Q: What does PBEsol+SOC give for Mn2FeIr2CoAl2 (P-4m2)?
A: The net magnetic moment μ is 0.9 μ_B/atom.

Q: What does HSE06 give for RbLi3Ta4O12 (Im-3)?
A: The calculated lowest direct band-gap energy E_dir is 3.925 eV.

Q: What does r2SCAN+rVV10 give for NbOCl2 (C2/m)?
A: The unit cell dimension a is 12.89 Å, the b is 3.830 Å, the unit-cell parameter c is 6.701 Å, the density is 3.751 g/cc, the average nearest-neighbor distance is 2.196 Å and the conventional-cell β is 105.7 degrees.

Q: What does HSE06 give for Ti2Te3 (R-3) (-1.5% isotropic strain within the (10-10) plane)?
A: The calculated band-gap energy is 0.0 eV.

Q: What does r2SCAN give for Hf6GaN (R-3)?
A: The density is 12.71 g/cc, the average nearest-neighbor distance is 2.318 Å, the unit cell dimension a is 8.351 Å, the unit-cell parameter c is 7.492 Å and the first-shell ⟨d⟩ at the Hf site is 2.217 Å.

Q: What does HISS give for C28H16S2 (P21/c) (P = 3 GPa)?
A: The calculated lowest direct band-gap energy E_dir is 2.880 eV.

Q: What does vdW-DF3-opt2 give for Pb3HgSe4 (P4/mmm) (remark: doubtful: it includes the strain energy of another functional's geometry)?
A: The formation energy is -0.4 eV per atom.

Task: estimate the optB88-vdW result for RhLi7 (Fm-3m) (+1.12% shear strain between [001] and [110]).
Answer: D(E) averaged from about 0.2 eV below to about 0.2 eV above EF 0.393 states/eV per atom, elastic strain energy 0.155 meV/atom and shear stress τ 0.275 GPa

Task: estimate the MACE-MPA-0 (machine-learned potential) result for HfZr2GeO8 (I4/mmm).
Answer: volume per atom 11 Å³ per atom

Task: estimate the PBEsol result for Ta5VAu2 (P-4m2).
Answer: volume per atom 17 Å³ per atom

Q: What does optB88-vdW give for Ba2ZnAl (Imm2) (-2.25% biaxial strain in the (100) plane)?
A: The direction-averaged in-plane stress σip (positive for tension) is -1.408 GPa.

Q: What does r2SCAN give for NiPtCu6 (P4/mmm)?
A: The D(E) averaged from about 0.2 eV below to about 0.2 eV above EF is 0.465 states/eV per atom.

Q: What does r2SCAN give for CrRu4 (I4/m) (remark: doubtful: it includes the strain energy of another functional's geometry)?
A: The formation energy is 0.2 eV per atom.

Task: estimate the r2SCAN+rVV10 result for SnGeSSe (Pm) (shear strain of +1.5% between the [100] and [001] directions).
Answer: me* 0.31 m0

Q: What does PBEsol give for WTi8 (I4/mmm) (in the WMo8 lattice)?
A: The D(E) averaged from about 0.2 eV below to about 0.2 eV above EF is 1.814 states/eV per atom.

Task: estimate the HSE06 result for Hf4InGe (Cmmm).
Answer: calculated band-gap energy 0.0 eV

Task: estimate the MACE-MPA-0 (machine-learned potential) result for Ca3SiO5 (I4/mcm) (remark: without LO-TO splitting).
Answer: ω_max(Γ) 945 cm^-1

Q: What does PET-OMat-S (machine-learned potential) give for Ga3Al3N4P2 (P3m1) (uniaxially strained by -4.5% along [11-20])?
A: The elastic strain energy is 16.03 meV/atom and the σ_uniaxial (tensile > 0) is -7.936 GPa.

Q: What does r2SCAN give for La2ScAlSe6 (Fm-3m)?
A: The me* is 0.61 m0.

Task: estimate the r2SCAN+D4 result for C8H6N2O2S4 (P-1).
Answer: calculated lowest direct band-gap energy E_dir 1.355 eV

Task: estimate the N12-SX result for CrMn3Te8 (R-3m).
Answer: net magnetic moment μ 1.0 μ_B/atom

Q: What does SCAN+rVV10 give for ZrTaSn2S8 (P2/m) (+1.2% biaxial strain in the (100) plane)?
A: The D(E) averaged from about 0.4 eV below to about 0.4 eV above EF is 0.203 states/eV per atom, the elastic strain energy is 1.659 meV/atom and the direction-averaged in-plane stress σip (positive for tension) is 0.901 GPa.

Q: What does MGGAC give for Hg5Mg2Te7 (R-3m) (remark: doubtful)?
A: The D(E) averaged from about 0.4 eV below to about 0.4 eV above EF is 0.394 states/eV per atom.

Task: estimate the HSE06 result for CaBeNH (P3m1).
Answer: calculated band-gap energy 2.9 eV